Computed values

gaseous GaCl2(NMe3), name: dichloro(trimethylamine)gallium by binary-encounter-Bethe (BEB) theory on G0W0 levels//ωB97X-D3(BJ) (remark: not checked against measurements) → total electron-impact ionization cross section at 50 eV 20.2 Å², total electron-impact ionization cross section at 70 eV 21.2 Å², total electron-impact ionization cross section at 100 eV 20.5 Å², total electron-impact ionization cross section at 200 eV 16.3 Å², total electron-impact ionization cross section at 500 eV 9.75 Å², total electron-impact ionization cross section at 1000 eV 5.99 Å²
gaseous SbO, name: antimony monoxide by binary-encounter-Bethe (BEB) theory on G0W0 levels//ωB97X-D3(BJ) (remark: not checked against measurements) → total electron-impact ionization cross section at 50 eV 6.22 Å², total electron-impact ionization cross section at 70 eV 6.38 Å², total electron-impact ionization cross section at 100 eV 6.08 Å², total electron-impact ionization cross section at 200 eV 4.71 Å², total electron-impact ionization cross section at 500 eV 2.72 Å², total electron-impact ionization cross section at 1000 eV 1.64 Å²
gaseous AlH(iPr), name: hydrido(isopropyl)aluminium by binary-encounter-Bethe (BEB) theory on G0W0 levels//ωB97X-D3(BJ) (remark: not checked against measurements) → total electron-impact ionization cross section at 50 eV 13.0 Å², total electron-impact ionization cross section at 70 eV 13.2 Å², total electron-impact ionization cross section at 100 eV 12.4 Å², total electron-impact ionization cross section at 200 eV 9.42 Å², total electron-impact ionization cross section at 500 eV 5.33 Å², total electron-impact ionization cross section at 1000 eV 3.18 Å²
gaseous CaI, name: calcium monoiodide by binary-encounter-Bethe (BEB) theory on G0W0 levels//ωB97X-D3(BJ) (remark: not checked against measurements) → total electron-impact ionization cross section at 50 eV 11.3 Å², total electron-impact ionization cross section at 70 eV 10.4 Å², total electron-impact ionization cross section at 100 eV 9.05 Å², total electron-impact ionization cross section at 200 eV 6.17 Å², total electron-impact ionization cross section at 500 eV 3.23 Å², total electron-impact ionization cross section at 1000 eV 1.87 Å²
gaseous Pt(CO)2(PMe3), name: dicarbonyl(trimethylphosphine)platinum by binary-encounter-Bethe (BEB) theory on Hartree-Fock orbitals with an ωB97M-V threshold (remark: not checked against measurements) → total electron-impact ionization cross section at 50 eV 21.3 Å², total electron-impact ionization cross section at 70 eV 22.9 Å², total electron-impact ionization cross section at 100 eV 22.6 Å², total electron-impact ionization cross section at 200 eV 18.4 Å², total electron-impact ionization cross section at 500 eV 11.0 Å², total electron-impact ionization cross section at 1000 eV 6.72 Å²
gaseous Cr(C6H6), name: (benzene)chromium by binary-encounter-Bethe (BEB) theory on Hartree-Fock orbitals with an ωB97M-V threshold (remark: not checked against measurements) → total electron-impact ionization cross section at 50 eV 16.1 Å², total electron-impact ionization cross section at 70 eV 16.8 Å², total electron-impact ionization cross section at 100 eV 16.3 Å², total electron-impact ionization cross section at 200 eV 13.1 Å², total electron-impact ionization cross section at 500 eV 7.88 Å², total electron-impact ionization cross section at 1000 eV 4.84 Å²
gaseous Y(OH), name: hydroxoyttrium by binary-encounter-Bethe (BEB) theory on G0W0 levels//ωB97X-D3(BJ) (remark: not checked against measurements) → total electron-impact ionization cross section at 50 eV 8.68 Å², total electron-impact ionization cross section at 70 eV 8.46 Å², total electron-impact ionization cross section at 100 eV 7.81 Å², total electron-impact ionization cross section at 200 eV 5.90 Å², total electron-impact ionization cross section at 500 eV 3.39 Å², total electron-impact ionization cross section at 1000 eV 2.04 Å²
gaseous BCl2(PH3), name: dichloro(phosphine)boron by binary-encounter-Bethe (BEB) theory on G0W0 levels//ωB97X-D3(BJ) (remark: not checked against measurements) → total electron-impact ionization cross section at 50 eV 14.1 Å², total electron-impact ionization cross section at 70 eV 14.4 Å², total electron-impact ionization cross section at 100 eV 13.5 Å², total electron-impact ionization cross section at 200 eV 10.2 Å², total electron-impact ionization cross section at 500 eV 5.71 Å², total electron-impact ionization cross section at 1000 eV 3.40 Å²